Computed values

- NH4(HBr)Br in Imm2, orthorhombic: r2SCAN + spin-orbit coupling VB spin splitting 20 meV, valence-band spin-splitting coefficient α 0.14 eV Å, conduction-band spin splitting 0.00 meV
- Ca5TiN4F2 in Amm2, orthorhombic: r2SCAN + spin-orbit coupling VB spin splitting 0.00 meV, conduction-band spin splitting 0.00 meV
- CsInSnBr6 in P312: r2SCAN + spin-orbit coupling VB spin splitting 64 meV, conduction-band spin splitting 0.00 meV
- Bi3AlS6 in Cmc21: r2SCAN + spin-orbit coupling VB spin splitting 17 meV, valence-band spin-splitting coefficient α 0.21 eV Å, conduction-band spin splitting 610 meV
- Cs6CdS4 in P63mc, hexagonal: r2SCAN + spin-orbit coupling VB spin splitting 0.00 meV, conduction-band spin splitting 0.00 meV
- Na2SiS3 in P21/c, monoclinic: r2SCAN + spin-orbit coupling VB spin splitting 0.00 meV, valence-band spin-splitting coefficient α 0.00 eV Å, conduction-band spin splitting 0.00 meV, linear spin-splitting coefficient of the conduction band 0.00 eV Å
- FrAlP2S7 in C2, monoclinic: r2SCAN + spin-orbit coupling VB spin splitting 5 meV, valence-band spin-splitting coefficient α 0.09 eV Å, conduction-band spin splitting 8 meV
- sodium trichloride in Pnma, orthorhombic: r2SCAN + spin-orbit coupling VB spin splitting 0.00 meV, valence-band spin-splitting coefficient α 0.00 eV Å, conduction-band spin splitting 0.00 meV, linear spin-splitting coefficient of the conduction band 0.00 eV Å
- C18H16O4S2 in P-1, triclinic: r2SCAN + spin-orbit coupling VB spin splitting 0.00 meV, valence-band spin-splitting coefficient α 0.00 eV Å, conduction-band spin splitting 0.00 meV, linear spin-splitting coefficient of the conduction band 0.00 eV Å
- C10H10N2O2 in P21/c, monoclinic: r2SCAN + spin-orbit coupling VB spin splitting 0.00 meV, valence-band spin-splitting coefficient α 0.00 eV Å, conduction-band spin splitting 0.00 meV, linear spin-splitting coefficient of the conduction band 0.00 eV Å
- lanthanum gallium silicate in P3, trigonal: r2SCAN + spin-orbit coupling VB spin splitting 1 meV, conduction-band spin splitting 0.00 meV
- C24H32N2O4 in P-1, triclinic: r2SCAN + spin-orbit coupling VB spin splitting 0.00 meV, valence-band spin-splitting coefficient α 0.00 eV Å, conduction-band spin splitting 0.00 meV, linear spin-splitting coefficient of the conduction band 0.00 eV Å
- Ba2NbMoN5 in Cmc21, orthorhombic: r2SCAN + spin-orbit coupling VB spin splitting 37 meV, conduction-band spin splitting 13 meV, linear spin-splitting coefficient of the conduction band 0.31 eV Å
- Na2BeSnAs2 in P3m1, trigonal: r2SCAN + spin-orbit coupling VB spin splitting 0.00 meV, conduction-band spin splitting 0.00 meV, linear spin-splitting coefficient of the conduction band 0.08 eV Å
- LiBaAlF6 in P21/c, monoclinic: r2SCAN + spin-orbit coupling VB spin splitting 0.00 meV, valence-band spin-splitting coefficient α 0.00 eV Å, conduction-band spin splitting 0.00 meV, linear spin-splitting coefficient of the conduction band 0.00 eV Å
- Ba2LuO3Br in P4/nmm, tetragonal: r2SCAN + spin-orbit coupling VB spin splitting 0.00 meV, valence-band spin-splitting coefficient α 0.00 eV Å, conduction-band spin splitting 0.00 meV, linear spin-splitting coefficient of the conduction band 0.00 eV Å